r2SCAN meta-GGA run on amorphous InGaZnO4 (cooled at 270 K/ps), O atom (bonded to 3 In and 1 Ga; 3.28 Å from the defect) at interstitial H (charge +1; as a hydroxyl; nearest metals Ga at 2.3 Å, Ga at 2.5 Å, In at 3.2 Å, Ga at 3.4 Å and In at 3.5 Å) (remark: not checked against measurements; a learned potential made the glass; includes a lasting rearrangement of the glass; without the cell's charged background, about 0.2 eV higher per unit of positive charge; with the core hole its sign may differ) finished: initial-state O 1s binding-energy shift (relative to its element's mean in the defect-free film) = 0.26 eV, initial-state O 1s binding-energy shift (relative to the same atom without the defect) = 0.05 eV